yavapaiite-type SrGeP2O8 (C2/m) | SOGGA11 (remark: doubtful) | hole mass (harmonic mean over directions): 2.241 m_e
monoclinic CaGe2O5, +2.4% biaxial strain in the (100) plane | PBEsol (remark: doubtful) | hole mass (harmonic mean over directions): 2.461 m_e
BeZnTe2 (Pm) | PBEsol | hole mass (harmonic mean over directions): 0.339 m_e
CsZnBiBr6 (P-31c) | r²SCAN | hole mass (harmonic mean over directions): 4.888 m_e
C4H8N10O8 (P-1), at 6 GPa | TASK (remark: doubtful) | hole mass (harmonic mean over directions): 3.283 m_e
TlYbSe2 (P63/mmc) | mTASK (remark: 4f levels left out) | hole mass (harmonic mean over directions): 0.312 m_e
CsAlS2 (C2/c), -1.5% uniaxial strain along [010] | HLE17 (remark: doubtful) | hole mass (harmonic mean over directions): 3.101 m_e
ZnAl2SnN4 (Pm) | r2SCAN+rVV10 | hole mass (harmonic mean over directions): 0.595 m_e
Au2HgSiSeTe3 (P1) | EV93 | hole mass (harmonic mean over directions): 0.476 m_e
Te2Se (P63mc), +3% uniaxial strain along [0001] | LDA (remark: doubtful) | hole mass (harmonic mean over directions): 0.365 m_e
GaLuO3 (P2/m) | AM05 (remark: doubtful) | hole mass (harmonic mean over directions): 2.337 m_e
Ba2SeH2 (I4/mmm), +1.6% uniaxial strain along [100], other dimensions held | WC (remark: doubtful) | hole mass (harmonic mean over directions): 2.010 m_e